Calculated properties

1. CoRh (R-3m, No. 166), uniaxial [11-20] strain of +2%, laterally clamped: PBE magnetization M 1.20 μ_B/atom
2. MnK2As2O7 (P-421m, No. 113): PBE+U magnetization M 0.00 μ_B/atom
3. V2TiWO8 (P2/m, No. 10), uniaxial [001] strain of +1.5%: PBE magnetization M 0.28 μ_B/atom
4. NiCu2Co (Cm, No. 8): LDA (VWN) magnetization M 0.50 μ_B/atom
5. Pt4NiCo2Ir (P4/mmm, No. 123): LDA magnetization M 0.52 μ_B/atom
6. TaTiO4 (I41md, No. 109): LAK magnetization M 0.17 μ_B/atom
7. FeMn3La4Si4 (Pmm2, No. 25), -1.5% isotropic strain within the (001) plane: WC magnetization M 0.47 μ_B/atom
8. sodium manganese dioxide (NaMnO2) (P-1, No. 2), -2.4% isotropic strain within the (001) plane: PBE+U magnetization M 0.00 μ_B/atom